Computed values

Q: What does r²SCAN ΔSCF on r²SCAN+rVV10 geometries give for a Hf atom (bonded to 4 N and C, and to 2 O of the surface) of intact adsorbed Hf(NEtMe)4 on hydroxylated monoclinic HfO2(-111), with 2.3 terminal OH and 2.3 bridging OH per nm² (coverage 0.76 per nm²) (remark: its lab check passed, but had no case like this; less sure for a transition metal in a compound)?
A: The Hf 4f7/2 binding energy shift relative to the substrate peak is -0.41 eV, the initial-state part of BE(Hf 4f7/2) − BE(substrate Hf 4f7/2) is -0.20 eV and the final-state contribution to the Hf 4f7/2 core-level shift relative to the substrate peak is -0.21 eV.